DFT results

[PBEsol + defect scattering theory] Al3Ti [I4/mmm], F on Al's site, the 2b Al site, D022 structure (remark: not checked against measurements): Δρ_0,avg/c in the dilute limit = 25.0 μΩ cm per at.%
[r2SCAN] hexagonal SiC [P6_3mc], 4H, biaxial tension, ε_xx = ε_yy, σ_zz = 0, z ⊥ (10-10) (remark: past the first instability in r2SCAN): stiffness of the softest long-wavelength acoustic mode at 16% biaxial strain = -8.2 GPa
[scalar-relativistic r²SCAN] pair of neutral C and Ge atoms in vacuum, carbon projectile, germanium target at rest, energies in the laboratory system, classical scattering by the repulsive branch of the lowest state identified (remark: not checked against measurements): stopping cross section due to elastic nuclear collisions at 117 eV = 60.8 eV Å², stopping cross section due to elastic nuclear collisions at 350 eV = 100 eV Å², stopping cross section due to elastic nuclear collisions at 1165 eV = 158 eV Å², stopping cross section due to elastic nuclear collisions at 3496 eV = 199 eV Å²
[ωB97M-V//ωB97X-D3(BJ)] GeO + Cl⁻ channel of DEA to gaseous GeOCl (remark: not checked against measurements): thermochemical reaction threshold ΔE(0 K) = -2.20 eV
[rev-vdW-DF2//r²SCAN+rVV10] (-111)-oriented β-ZrF4 surface, reaction Zr* + 4 F* + 2 PMe3(g) → Zr vacancy + ZrF4(PMe3)2(g) at a top Zr atom (originally bonded to 6 F), cell area 1.80 nm² (remark: not checked against measurements): overall reaction energy per atom removed = 0.61 eV
[HISS] monoclinic InGaZnO4 [P2/m], H–O defect pair (H_{i}–O_{i}), ordered-cation model, N↑ − N↓ equivalent to 0 μB at q = +1 and 1 μB at q = 0, q = +1 not in its lowest-energy configuration but a metastable one (remark: a lower electronic state was found; one charge is never the lowest (negative U); one vibration describes it poorly; from an extrapolated curve; such values missed their lab check): S (q = 0, from the q = +1 geometry) = 160
[CCSD(T)//ωB97X-D3(BJ)] the gas-phase dissociative ionization e⁻ + GaHFCl → GaHF⁺ + Cl + 2 e⁻ (remark: not checked against measurements): thermochemical reaction threshold ΔE(0 K) = 12.30 eV
[rev-vdW-DF2 with HSE06 band edges] diamond cubic Si, substitutional Au atom (Au_{Si}), Δμ_i = 0 for all elements, relative to the elemental phases (remark: not checked against measurements): formation energy with the Fermi level at midgap = 1.61 eV, defect charge state q (E_F at midgap) = 0.00 e
[transition-state theory on ωB97M-V//r²SCAN+rVV10] amorphous SiO2 with 4.1 OH/nm², reaction OH* + pyrrole → NC4H4* + H2O, surface cell area 1.45 nm², p = 10 Pa (remark: r2SCAN+rVV10 missed its lab check on sticking probabilities; an approximate top, which may be no true saddle; one patch of a glass that a learned potential made; the adsorbed and transition states count from slightly different forms of the surface; the slab has a lower form): activation energy for reaction out of the adsorbed state from the Arrhenius equation at 250 °C = 1.68 eV, decadic logarithm of the rate coefficient in s⁻¹ for reaction out of the adsorbed state at 250 °C = -4.5
[B2GP-PLYP-D3(BJ)//ωB97X-D3(BJ)] the gas-phase dissociative ionization e⁻ + GeHF2Cl → GeHFCl + F⁺ + 2 e⁻ (remark: not checked against measurements): thermochemical reaction threshold ΔE(0 K) = 22.75 eV
[r2SCAN] fcc Cu(111) / 7 atomic planes of Ta-terminated rock-salt TaN(111) / 4 atomic planes of hcp Ru(0001) / fcc Cu(111) junction, listed from the bottom up, matched at 13:9:12:13 surface cells, strained by up to 1.6%, each crystal's close-packed rows turned from the last one's by 14° then 30° then 16°, the two leads aligned (remark: an idealized interface; a lower structure may exist): interface spacing between the bottom Cu and TaN = 2.20 Å, d_min(Cu-N) between the bottom Cu and the TaN = 3.46 Å, d_min(Cu-Ta) between the bottom Cu and the TaN = 2.47 Å
[HSE06 on r²SCAN geometries] amorphous indium-zinc oxide (1:3 In:Zn), In atom (bonded to 5 O; 3.58 Å from the defect) at an O vacancy holding one H (charge -1; as H on metal; the missing O was bonded to 1 In and 3 Zn; nearest metals Zn at 1.5 Å, Zn at 1.7 Å, Zn at 1.8 Å, Zn at 2.6 Å and Zn at 2.9 Å) (remark: such values missed their lab check, which had only other elements; a learned potential made the glass; metals trap two of the electrons, and in HSE06 such forms are almost never as stable as charge +1): ¹¹⁵In nuclear quadrupole coupling constant (C_Q) = -125 MHz